clean In2O3(111) slab with the bixbyite structure, reaction InCl3(PEt3)* + 3 H* (on O) → In vacancy holding 3 H + InCl3(PEt3)(g) at a top In atom (originally bonded to 5 O), in-plane supercell area: 1.78 nm2 | r2SCAN+rVV10 (remark: not checked against measurements; a state may be metastable; the last uptake includes an O atom's return to its site) | ΔE_des of the etch product 2.93 eV
fluorinated m-HfO2(-111) with 18.3 F/nm², reaction Hf(acac)* + 3 F* → Hf vacancy + HfF3(acac)(g) at a top Hf atom (originally bonded to already come out onto the surface, 6.3 Å from its site, and has 6 F), reconstructed surface, 1.31 nm² cell | r2SCAN+rVV10 (remark: not checked against measurements; the surface has many rebuilt forms, and lower ones may exist; the surface is metastable, as it has a lower form) | ΔE_des of the etch product 3.62 eV
β-ZrF4 (100) surface, reaction Zr(CF3COO)4* → Zr vacancy + Zr(CF3COO)4(g) at a top Zr atom (originally bonded to 6 F), in-plane supercell area: 1.54 nm2 | ωB97M-V//r2SCAN+rVV10 (remark: not checked against measurements; a state may be metastable) | ΔE_des of the etch product 4.69 eV
α-AlF3(01-12) with one added AlF3 unit, reaction Al(CH3)2* + F* → AlF(CH3)2(g) at the added Al atom (originally bonded to 5 F), 1.92 nm² cell | RPBE//r2SCAN+rVV10 (remark: not checked against measurements) | ΔE_des of the etch product 1.65 eV